Calculated properties

learned potential, on a structure that it relaxed and DFT didn't run on Pd8Zr33N30 (space group P-1), (001) surface plane, slab: large finished: MLIP adsorption energy of H (MLIP-relaxed structure, no DFT relaxation) = -0.23 eV, E_ads of OH (MLIP energy and geometry, no DFT relaxation) = 0.93 eV, H adsorption energy minus OH adsorption energy from a machine-learned potential (geometry optimised with that potential, not DFT) = -1.16 eV
learned potential, on a structure that it relaxed and DFT didn't run on Co2CuTe (space group P-3m1), (0001) surface, slab: large finished: MLIP adsorption energy of H (MLIP-relaxed structure, no DFT relaxation) = 1.36 eV, E_ads of CO (MLIP energy and geometry, no DFT relaxation) = -0.09 eV, H adsorption energy minus CO adsorption energy from a machine-learned potential (geometry optimised with that potential, not DFT) = 1.46 eV
learned potential, on a structure that it relaxed and DFT didn't run on NiZrTe2 (space group P-3m1), (0001) surface plane, slab: large finished: MLIP adsorption energy of H (MLIP-relaxed structure, no DFT relaxation) = 0.41 eV, E_ads of OH (MLIP energy and geometry, no DFT relaxation) = -0.06 eV, H adsorption energy minus OH adsorption energy from a machine-learned potential (geometry optimised with that potential, not DFT) = 0.47 eV
learned potential, on a structure that it relaxed and DFT didn't run on LaAg2Cd8Tl (space group I41/amd), (210) surface plane, slab: large finished: MLIP adsorption energy of H (MLIP-relaxed structure, no DFT relaxation) = -0.04 eV
learned potential, on a structure that it relaxed and DFT didn't run on Ba4La12Ni16Sn29Sb3 (space group Cmm2), (001) surface, slab: large finished: MLIP adsorption energy of H (MLIP-relaxed structure, no DFT relaxation) = -0.22 eV, E_ads of CO (MLIP energy and geometry, no DFT relaxation) = -0.29 eV, H adsorption energy minus CO adsorption energy from a machine-learned potential (geometry optimised with that potential, not DFT) = 0.08 eV
learned potential, on a structure that it relaxed and DFT didn't run on Hf2TaC3 (space group Immm), (001) surface plane finished: MLIP adsorption energy of H (MLIP-relaxed structure, no DFT relaxation) = -0.01 eV
learned potential, on a structure that it relaxed and DFT didn't run on MoMn7Sb4 (space group P4mm), (001) surface plane, slab: large finished: MLIP adsorption energy of H (MLIP-relaxed structure, no DFT relaxation) = -0.23 eV, MLIP adsorption energy of N (MLIP-relaxed structure, no DFT relaxation) = 0.40 eV, MLIP-predicted adsorption energy difference (H minus N) at the MLIP-optimized geometry without DFT reoptimization = -0.63 eV
learned potential, on a structure that it relaxed and DFT didn't run on ScHf2TiC4 (space group R-3m), (01-18) surface plane, slab: large finished: MLIP adsorption energy of H (MLIP-relaxed structure, no DFT relaxation) = -1.37 eV
learned potential, on a structure that it relaxed and DFT didn't run on Nd3Ru4Ge13 (space group Pm-3n), (100) surface finished: MLIP adsorption energy of H (MLIP-relaxed structure, no DFT relaxation) = -0.47 eV, MLIP adsorption energy of S (MLIP-relaxed structure, no DFT relaxation) = -1.97 eV, MLIP-predicted adsorption energy difference (H minus S) at the MLIP-optimized geometry without DFT reoptimization = 1.50 eV
learned potential, on a structure that it relaxed and DFT didn't run on RhTi2Te4 (space group C2/m), (101) surface plane, slab: large finished: MLIP adsorption energy of H (MLIP-relaxed structure, no DFT relaxation) = 0.42 eV, E_ads of OH (MLIP energy and geometry, no DFT relaxation) = -0.77 eV, H adsorption energy minus OH adsorption energy from a machine-learned potential (geometry optimised with that potential, not DFT) = 1.18 eV
learned potential, on a structure that it relaxed and DFT didn't run on CoMnN2 (space group I-42d), (112) surface, slab: large finished: MLIP adsorption energy of H (MLIP-relaxed structure, no DFT relaxation) = -0.94 eV, MLIP adsorption energy of S (MLIP-relaxed structure, no DFT relaxation) = -1.15 eV, MLIP-predicted adsorption energy difference (H minus S) at the MLIP-optimized geometry without DFT reoptimization = 0.21 eV
learned potential, on a structure that it relaxed and DFT didn't run on PdSe (palladium(II) selenide) (space group P42/mmc), (110) surface plane, slab: large finished: MLIP adsorption energy of H (MLIP-relaxed structure, no DFT relaxation) = 0.23 eV, E_ads of CO (MLIP energy and geometry, no DFT relaxation) = -0.76 eV, H adsorption energy minus CO adsorption energy from a machine-learned potential (geometry optimised with that potential, not DFT) = 0.99 eV
learned potential, on a structure that it relaxed and DFT didn't run on ScAu2Al (space group P63/mmc), (10-12) surface, slab: large finished: MLIP adsorption energy of H (MLIP-relaxed structure, no DFT relaxation) = -0.42 eV, MLIP adsorption energy of S (MLIP-relaxed structure, no DFT relaxation) = -2.94 eV, MLIP-predicted adsorption energy difference (H minus S) at the MLIP-optimized geometry without DFT reoptimization = 2.51 eV
learned potential, on a structure that it relaxed and DFT didn't run on MnNb11As2Te14 (space group Pm), (001) surface plane, slab: large finished: MLIP adsorption energy of H (MLIP-relaxed structure, no DFT relaxation) = -0.56 eV, MLIP adsorption energy of N (MLIP-relaxed structure, no DFT relaxation) = -0.67 eV, MLIP-predicted adsorption energy difference (H minus N) at the MLIP-optimized geometry without DFT reoptimization = 0.12 eV
learned potential, on a structure that it relaxed and DFT didn't run on ordered Ta0.5Nb0.5C (space group P4/nmm), (001) surface plane, slab: large finished: MLIP adsorption energy of H (MLIP-relaxed structure, no DFT relaxation) = 0.22 eV
learned potential, on a structure that it relaxed and DFT didn't run on V5Mn4FeCu2 (space group Pmma), (001) surface plane, slab: large finished: MLIP adsorption energy of H (MLIP-relaxed structure, no DFT relaxation) = -0.26 eV, MLIP adsorption energy of S (MLIP-relaxed structure, no DFT relaxation) = -1.34 eV, MLIP-predicted adsorption energy difference (H minus S) at the MLIP-optimized geometry without DFT reoptimization = 1.07 eV